Simulation summary

Q: What does r²SCAN ΔSCF on r²SCAN+rVV10 geometries give for a surface O atom (bonded to Si, and to Si of the adsorbate; 0.5 Å below the adsorbate-free surface's top heavy atom; one of 2 alike) beside the adsorbed product of the step O-H* + O-Si(SiCl3)Cl2* → (O)2Si(SiCl3)Cl* + HCl (earlier: Si2Cl6 binds at O-H and loses Cl as HCl; SiCl3 = trichlorosilyl) on SiO2 (amorphous, 4.1 surface OH per nm²) (areal coverage of 0.69 per square nanometer) (remark: its lab check passed, but had no case like this; one small patch, and a learned potential made the glass; the surface is metastable, as it has a lower form; the product may have lower forms)?
A: The binding energy E_b of the oxygen 1s level with respect to the vacuum level of the surface without adsorbates (calibrated to one measured line) is 538.18 eV, the XPS chemical shift of O 1s from the substrate component is -0.03 eV, the ΔBE_initial(O 1s) vs. substrate peak is 0.17 eV and the O 1s final-state shift vs. the substrate line is -0.20 eV.

Q: What does HSE06 ΔSCF on r²SCAN+rVV10 geometries give for a surface O atom (bonded to H and 2 Al; accepting an H bond from O; level with the surface's top heavy atom; one of 21 alike) of hydroxyl-terminated α-Al2O3(0001) at a bridging OH coverage of 15.3 nm⁻²?
A: The vacuum-referenced O 1s core-level binding energy calibrated against one experimental peak is 535.82 eV and the XPS chemical shift of O 1s from the substrate component is 1.66 eV.

Task: estimate the PBEsol ΔSCF on r²SCAN+rVV10 geometries result for a surface O atom (bonded to H and Hf, and to Hf of the adsorbate; level with the adsorbate-free surface's top heavy atom; one of 2 alike) beside intact adsorbed HfBr4 on HfO2 (amorphous, 6.7 surface OH per nm²) (areal coverage of 0.84 per square nanometer) (remark: its lab check passed, but had no case like this; one small patch, and a learned potential made the glass).
Answer: binding energy E_b of the oxygen 1s level with respect to the vacuum level of the surface without adsorbates (calibrated to one measured line) 536.48 eV and XPS chemical shift of O 1s from the substrate component 1.97 eV